Calculated properties

InGaZnO4 (IGZO) (#10), Co_{i} diffusion, with its cations ordered, path: the lowest for long-range travel along one line, charge +2 | r2SCAN meta-GGA (remark: a rival form or path lies close; not checked against measurements) | migration volume (positive if pressure raises the barrier): -1.0 Å3
C (Fd-3m), V migration by the interstitial mechanism, path: the lowest for long-range travel, charge 0 | r2SCAN meta-GGA (remark: a rival form or path lies close; this method missed its lab check) | migration volume (positive if pressure raises the barrier): 0.5 Å3 | strain derivative of the migration barrier for biaxial strain in the (001) plane (tensile positive): -26 meV/% | (∂Em/∂ε)_min over orientations, uniaxial stress along [110], tension positive: -238 meV/% | maximum strain derivative of the migration barrier over orientations, uniaxial stress along [110] (tensile strain positive): 212 meV/%
wurtzite zinc(II) oxide (#186), Sn_{i} diffusion, path: the lowest for long-range travel within one plane, charge +2 | r2SCAN meta-GGA (remark: a rival form or path lies close; not checked against measurements) | migration volume (positive if pressure raises the barrier): -3.0 Å3 | strain derivative of the migration barrier for biaxial strain in the (001) plane (tensile positive): 56 meV/% | (∂Em/∂ε)_min over orientations, uniaxial stress along [100], tension positive: 0 meV/% | maximum strain derivative of the migration barrier over orientations, uniaxial stress along [100] (tensile strain positive): 44 meV/%
zinc-blende ZnS (F-43m), P migration by the interstitial mechanism, path: the lowest for long-range travel, charge -1 | r2SCAN meta-GGA (remark: a rival form or path lies close; not checked against measurements) | migration volume (positive if pressure raises the barrier): 0.5 Å3 | strain derivative of the migration barrier for biaxial strain in the (001) plane (tensile positive), minimum over orientations: -46 meV/% | rate of change of the diffusion barrier with equibiaxial tensile strain in the (001) plane, highest value over orientations: 63 meV/% | (∂Em/∂ε)_min over orientations, uniaxial stress along [110], tension positive: -35 meV/% | maximum strain derivative of the migration barrier over orientations, uniaxial stress along [110] (tensile strain positive): 71 meV/%
alpha-Al2O3 (R-3c), In migration by the interstitial mechanism, path: the lowest for long-range travel along one line, charge +1 | GGA-PBEsol (remark: a rival form or path lies close; not checked against measurements) | migration volume (positive if pressure raises the barrier): 2.5 Å3 | strain derivative of the migration barrier for biaxial strain in the (001) plane (tensile positive): -296 meV/% | (∂Em/∂ε)_min over orientations, uniaxial stress along [100], tension positive: -152 meV/% | maximum strain derivative of the migration barrier over orientations, uniaxial stress along [100] (tensile strain positive): -13 meV/%
Rh (Fm-3m), Nb migration by the vacancy mechanism, path: the lowest for long-range travel, on Rh's site, paired with a vacancy of Rh | r2SCAN meta-GGA (remark: a rival form or path lies close; the same calculation in PBEsol missed its lab check) | migration volume (positive if pressure raises the barrier): 3.0 Å3 | strain derivative of the migration barrier for biaxial strain in the (111) plane (tensile positive), minimum over orientations: -101 meV/% | rate of change of the diffusion barrier with equibiaxial tensile strain in the (111) plane, highest value over orientations: -52 meV/% | (∂Em/∂ε)_min over orientations, uniaxial stress along [100], tension positive: -132 meV/% | maximum strain derivative of the migration barrier over orientations, uniaxial stress along [100] (tensile strain positive): 52 meV/%
periclase (magnesia), V_{O}-mediated F_{O} diffusion, path: the lowest for long-range travel, charge +1 | GGA-PBEsol (remark: a rival form or path lies close; not checked against measurements) | migration volume (positive if pressure raises the barrier): 10.6 Å3 | strain derivative of the migration barrier for biaxial strain in the (001) plane (tensile positive), minimum over orientations: -164 meV/% | rate of change of the diffusion barrier with equibiaxial tensile strain in the (001) plane, highest value over orientations: -133 meV/% | (∂Em/∂ε)_min over orientations, uniaxial stress along [110], tension positive: -129 meV/% | maximum strain derivative of the migration barrier over orientations, uniaxial stress along [110] (tensile strain positive): -24 meV/%
bcc niobium metal, V_{Nb}-mediated Mo_{Nb} diffusion, path: the lowest for long-range travel | GGA-PBEsol (remark: a rival form or path lies close; an unconfirmed saddle; this method missed its lab check) | migration volume (positive if pressure raises the barrier): 0.2 Å3
o-hafnia (#29), V_{O}-mediated F_{O} diffusion, path: the lowest for long-range travel along one line, charge +3 | GGA-PBEsol (remark: the pair may not be bound; a rival form or path lies close; not checked against measurements) | migration volume (positive if pressure raises the barrier): 1.4 Å3 | strain derivative of the migration barrier for biaxial strain in the (001) plane (tensile positive): -15 meV/% | strain derivative of the migration barrier for uniaxial stress along [100] (tensile strain positive): 18 meV/%
face-centered cubic aluminum, V_{Al}-mediated Mo_{Al} diffusion, path: the lowest for long-range travel | GGA-PBEsol (remark: this method missed its lab check) | migration volume (positive if pressure raises the barrier): 2.8 Å3 | strain derivative of the migration barrier for biaxial strain in the (111) plane (tensile positive), minimum over orientations: -45 meV/% | rate of change of the diffusion barrier with equibiaxial tensile strain in the (111) plane, highest value over orientations: 13 meV/% | (∂Em/∂ε)_min over orientations, uniaxial stress along [100], tension positive: -79 meV/% | maximum strain derivative of the migration barrier over orientations, uniaxial stress along [100] (tensile strain positive): 33 meV/%
C54 titanium disilicide (#70), V_{Ti}-mediated In_{Ti} diffusion, path: the lowest for long-range travel along one line | r2SCAN meta-GGA (remark: a rival form or path lies close; not checked against measurements) | migration volume (positive if pressure raises the barrier): 9.6 Å3 | strain derivative of the migration barrier for biaxial strain in the (001) plane (tensile positive): -157 meV/% | strain derivative of the migration barrier for uniaxial stress along [100] (tensile strain positive): -66 meV/%
rhombohedral LaAlO3 (R-3c), Na migration by the interstitial mechanism, path: the lowest for long-range travel, charge +1 | r2SCAN meta-GGA (remark: rough, as the host's stress is far from linear; not checked against measurements) | migration volume (positive if pressure raises the barrier): 2.4 Å3 | strain derivative of the migration barrier for biaxial strain in the (001) plane (tensile positive): -211 meV/% | (∂Em/∂ε)_min over orientations, uniaxial stress along [100], tension positive: -283 meV/% | maximum strain derivative of the migration barrier over orientations, uniaxial stress along [100] (tensile strain positive): 70 meV/%
HfZrO4 (HZO) (#7), Fe_{i} diffusion, an ordered alloy, path: the lowest for long-range travel along one line, charge +3 | HSE06 hybrid DFT (remark: a change of spin could lower the barrier; a rival form or path lies close; not checked against measurements) | migration volume (positive if pressure raises the barrier): -2.4 Å3
alpha-quartz germania (#152), As_{i} diffusion, path: the lowest for long-range travel along one line, charge +3 | HSE06 hybrid DFT (remark: a rival form or path lies close; not checked against measurements) | migration volume (positive if pressure raises the barrier): -3.5 Å3 | strain derivative of the migration barrier for biaxial strain in the (001) plane (tensile positive): 11 meV/% | (∂Em/∂ε)_min over orientations, uniaxial stress along [100], tension positive: -10 meV/% | maximum strain derivative of the migration barrier over orientations, uniaxial stress along [100] (tensile strain positive): 30 meV/%
Mo (Im-3m), Ag migration by the vacancy mechanism, path: the lowest for long-range travel, on Mo's site, paired with a vacancy of Mo | r2SCAN meta-GGA (remark: the same calculation in PBEsol missed its lab check) | migration volume (positive if pressure raises the barrier): 0.4 Å3 | strain derivative of the migration barrier for biaxial strain in the (110) plane (tensile positive), minimum over orientations: -61 meV/% | rate of change of the diffusion barrier with equibiaxial tensile strain in the (110) plane, highest value over orientations: 59 meV/% | (∂Em/∂ε)_min over orientations, uniaxial stress along [100], tension positive: -7 meV/% | maximum strain derivative of the migration barrier over orientations, uniaxial stress along [100] (tensile strain positive): 5 meV/%
4H-SiC (P63mc), F migration by the interstitial mechanism, path: the lowest for long-range travel within one plane, charge -1 | HSE06 hybrid DFT (remark: a rival form or path lies close; not checked against measurements) | migration volume (positive if pressure raises the barrier): 5.0 Å3 | strain derivative of the migration barrier for biaxial strain in the (001) plane (tensile positive): 89 meV/% | (∂Em/∂ε)_min over orientations, uniaxial stress along [100], tension positive: 31 meV/% | maximum strain derivative of the migration barrier over orientations, uniaxial stress along [100] (tensile strain positive): 45 meV/%